Simulation summary

formula	system	theory	remark	result
CH3CH2I adsorbed on Mo(110) precovered with 10.7 F per nm²	1.12 nm² cell	rev-vdW-DF2	the layer has a lower arrangement that the search missed	shortest bond from adsorbate I to surface Mo 2.90 Å; longest C-H bond length within the adsorbate 1.10 Å; C-C bond length within the adsorbate 1.50 Å; C-I bond length within the adsorbate 2.28 Å
clean Si(100)-p(2×2) buckled-dimer surface after addition of 13.5 Br atoms per nm²	recoil ejection of SiBr3 from the surface, 1.18 nm² cell, 0 K, one simulation of a 2.562 eV kick along the outward normal to the whole SiBr₃ unit, which is anchored by 1 Si-Si bond and whose Si sits 2.04 Å below the top atom	r²SCAN molecular dynamics	-	gain in potential energy (at 39.58 fs) 0.37 eV; gain in potential energy (at 83.3 fs) 0.98 eV; gain in potential energy (at 146.89 fs) 1.58 eV; gain in potential energy (at 337.68 fs) 2.19 eV; gain in potential energy (at 476.79 fs) 1.90 eV; gain in potential energy (at 596.03 fs) 1.95 eV